We ran PBEsol on cubic CaVO3 (remark: doubtful) and found that its volume is 10.6 Å³/atom. When Nb2S5 (Pnma) is calculated with MACE-MPA-0 (machine-learned potential), the volume is 24.4 Å³/atom.